W2MoSe6 (P-6m2); r2SCAN + spin-orbit coupling; spin-orbit-induced spin splitting in the valence band 520 meV